First-principles data

crystal	case	theory	transition-state interatomic distance of the N–In bond made in the reaction [Å]	transition-state interatomic distance of the H–N bond made in the reaction [Å]	d(N–H) at the TS (bond cleaved) [Å]	lower-bound estimate of the transition structure's imaginary frequency [1/cm]
bare InN(10-10) surface	reaction NH3(g) → NH2* + H* (dissociative adsorption; NH2 goes to the In atom and H to the N atom) at two bonded surface atoms (bare In and bare N), 1.61 nm² cell	r2SCAN+rVV10	2.20	1.39	1.27	1319